We ran MS0 on MgAg2SiS2Se2 (C2) and found that its volume per atom is 23 Å³ per atom.